Computed values

With GGA-PBE, we obtain for neutral F in an interstitial position (F_i) in Hf3GeO8 [P-43m] (24-atom simulation cell) a greatest distance moved by any host atom of 0.222 Å. With PET-OMat-S (machine-learned potential), we obtain for a (010)-oriented CoNiGe2 surface [Pmc2_1] (6.0-Å-thick slab) a surface energy of 1.8 J m-2.